Compound & Symmetry & System & Theory & Remark & Result \\
\hline
RuCoCuAl & F-43m, #216 & Ni atom occupying a Ru lattice site, site fraction 1/8 & PBEsol & doubtful & net magnetic moment of the simulation cell (spin only) 10.97 μ_B \\
NaCuCd$_{4}$In$_{2}$S$_{8}$ & Amm2, #38 & - & PBEsol & - & E$_{onset}$ (α = 10 μm⁻¹) 1.932 eV; reflectance at 589 nm 23.10 %; optical constant n at 589 nm 2.732; imaginary part of the refractive index at 589 nm 0.532; optical constant n at 193 nm 2.076; imaginary part of the refractive index at 193 nm 1.853 \\
ScTiPd2 & P4/mmm & neutral Sc vacancy, 32-atom cell, from the pure elements & r2SCAN & - & formation energy 1.5 eV \\
BaRuO4 & P21/c & S substituting for O (site 4 of 4), 1 in 16 & HSE06 & - & calculated max. energy gap near E$_{F}$ 1.668 eV; calculated E$_{LUMO}$ − E$_{HOMO}$ 1.668 eV; net magnetic moment of the simulation cell (spin only) 8 μ_B; largest atomic spin magnetic moment 0.953 μ_B \\
Ta$_{4}$Nb$_{2}$C$_{3}$ & P3m1, #156 & N atom occupying a C lattice site (site 1 of 3), site fraction 1/12 & r2SCAN+SOC & - & electronic DOS in a window of about ±0.4 eV centered on the Fermi energy 0.288 states/eV per atom \\
Na2LiNb3Rh3In3 & Imm2 & - & r2SCAN & doubtful & harmonic mean of the directional hole effective masses 0.351 m₀ \\
CoPtNi$_{5}$ & R3m, #160 & (11-20) surface plane, 6.4 Å thick layer & LDA & doubtful: it includes the strain energy of another functional's geometry & surface energy per unit area 3.0 J/m2 \\
K$_{2}$Li$_{2}$ThS$_{4}$ & C2/m, #12 & (010) surface plane, 6.2 Å thick layer & r2SCAN & - & calculated direct gap E$_{g}$,dir 1.827 eV \\
Si$_{6}$C$_{5}$Ge & Pm, #6 & N atom occupying a C lattice site (site 3 of 5), site fraction 1/10 & SG4 & - & electronic DOS in a window of about ±0.4 eV centered on the Fermi energy 0.123 states/eV per atom \\
ordered ZnS$_{0.375}$Te$_{0.625}$ & Pm, #6 & Al atom occupying a Zn lattice site (site 6 of 8), site fraction 1/16 & r2SCAN & - & substitution energy 1.0 eV \\
Zr$_{2}$Pt$_{2}$GaBi & I-42d, #122 & (110) surface plane, 11.2 Å thick layer & HSE06 & doubtful: it includes the strain energy of another functional's geometry & surface energy per unit area 1.7 J/m2 \\
TiMn$_{2}$O$_{6}$ & P-31m, #162 & (10-10) surface plane, 16.5 Å thick layer & r2SCAN & not the ground state & EA 5.4 eV \\
ZrRhAg$_{2}$ & I4/mmm, #139 & - & HSEsol & - & calculated energy gap 0.0 eV \\
RbCaVI6 & P312 & - & HSE06 & - & largest atomic spin magnetic moment 2.091 μ_B \\
CaPtSi & P2$_{1}$3, #198 & (001) surface plane, 12.6 Å thick layer & r2SCAN+SOC & - & electronic DOS in a window of about ±0.2 eV centered on the Fermi energy 0.454 states/eV per atom \\
MoVSe$_{2}$Te$_{2}$ & Pm, #6 & - & r2SCAN+rVV10 & - & electronic DOS in a window of about ±0.4 eV centered on the Fermi energy 0.420 states/eV per atom; spin polarisation of the electronic states near the Fermi level -28.18 %; largest atomic spin magnetic moment 1.060 μ_B \\